Calculated properties

Ni diffusion via vacancies in Ag (metallic silver) (space group Fm-3m, No. 225) (occupying the Ag lattice site, associated with a missing Ag atom) was studied in RPBE on r2SCAN geometries, where its magnetic moment of Ni at the transition state equals 0.53 μ_B.